DFT results

* fluorinated silicate glass (SiOF) containing 7 at.% F (Si₃₆F₈O₆₈ cell), reaction Si-F + HBr → Si-Br + HF of one molecule with one Si-F bond, at one 1.57 Å bond picked as typical, with the attacked Si bonded to 1 F and 3 O, and the leaving F to 1 Si, at the transition state: r2SCAN+rVV10 (remark: the glass is a bond-switching model) imaginary frequency (rest of the glass fixed) 418 cm^-1, Si(attacked)–F(leaving) distance 1.83 Å, d(Si–Br) between the attacked atom and the Br from the molecule 2.55 Å, distance d(Br–H) between the molecule's Br and the H being transferred 1.64 Å, distance between the leaving F and the transferred H 1.20 Å
* hydrogenated amorphous silicon-carbon alloy (a-SiC:H) with 42 at.% H (model composition Si₄₀C₄₄H₆₀), reaction Si-Si + H2O → Si-OH + H-Si of one molecule with one Si-Si bond, at one 2.4 Å bond picked as typical, with the attacked Si bonded to 1 H, 1 C and 2 Si, and the leaving Si to 3 C and 1 Si at angles of 89°, 111° and 119° to the bond, at the transition state: r2SCAN+rVV10 (remark: the glass is a bond-switching model) imaginary frequency (rest of the glass fixed) 427 cm^-1, distance between the attacked and leaving Si atoms 3.15 Å, d(Si–O) between the attacked atom and the O from the molecule 1.77 Å, distance d(O–H) between the molecule's O and the H being transferred 1.06 Å, distance between the leaving Si and the transferred H 2.39 Å
* amorphous SiCN:H dielectric whose H atomic fraction is 39% (represented by Si₃₆N₂₂C₂₈H₅₄), reaction Si-CH3 + HBr → Si-Br + CH4 of one molecule with one Si-CH3 bond, transition structure for one typical scissile bond (originally 1.86 Å), attack at Si bearing 2 N and 2 C, leaving-group C attached to 3 H and 1 Si at 110°, 111° and 112° to the intact bond: r2SCAN+rVV10 (remark: the glass is a bond-switching model) imaginary frequency (rest of the glass fixed) 88 cm^-1, Si(attacked)–C(leaving) distance 2.72 Å, d(Si–Br) between the attacked atom and the Br from the molecule 3.57 Å, distance d(Br–H) between the molecule's Br and the H being transferred 2.67 Å, distance between the leaving C and the transferred H 1.13 Å
* borophosphosilicate glass with three B and two P to 14 Si (modelled as Si28B6P4O75), reaction P=O + NH3 → P(NH2)-OH of one molecule with one P=O bond, at one 1.45 Å bond picked for a low transition state, with the attacked P bonded to O at 1.45, O at 1.56, O at 1.57 and O at 1.58 Å, and the double bond's O to P at 1.45 Å, the 1st of 2 such, at the transition state: r2SCAN+rVV10 (remark: the glass is a bond-switching model) imaginary frequency (rest of the glass fixed) 1282 cm^-1, distance from the attacked P to the double bond's O 1.56 Å, d(P–N) between the attacked atom and the N from the molecule 1.85 Å, distance d(N–H) between the molecule's N and the H being transferred 1.36 Å, distance from the double bond's O to the transferred H 1.19 Å
* OSG network (SiCOH) of composition Si₂₇C₁₈O₄₅H₅₄ with 1.5 silicon atoms per CH3 group, reaction Si-CH3 + NH3 → Si-NH2 + CH4 of one molecule with one Si-CH3 bond, transition structure for one typical scissile bond (originally 1.84 Å), attack at Si bearing 3 O and 1 C, leaving-group C attached to 3 H and 1 Si at 109°, 111° and 113° to the intact bond: r2SCAN+rVV10 (remark: the glass is a bond-switching model) imaginary frequency (rest of the glass fixed) 1162 cm^-1, Si(attacked)–C(leaving) distance 2.23 Å, d(Si–N) between the attacked atom and the N from the molecule 1.87 Å, distance d(N–H) between the molecule's N and the H being transferred 1.39 Å, distance between the leaving C and the transferred H 1.31 Å
* amorphous SiOCN network in which 11% of the atoms are hydrogen (simulation cell Si₄₀O₄₀N₁₈C₁₀H₁₄), reaction Si-O + H2O → Si-OH + H-O of one molecule with one Si-O bond, in the activated complex formed at one typical bond 1.62 Å long, with 3 O and 1 N around the attacked silicon and 2 Si around the outgoing oxygen at 120° to the bond: r2SCAN+rVV10 (remark: the glass is a bond-switching model; the attacked bond doesn't fully break) imaginary frequency (rest of the glass fixed) 581 cm^-1, Si(attacked)–O(leaving) distance 1.76 Å, d(Si–O) between the attacked atom and the O from the molecule 1.89 Å, distance d(O–H) between the molecule's O and the H being transferred 1.39 Å, distance between the leaving O and the transferred H 1.09 Å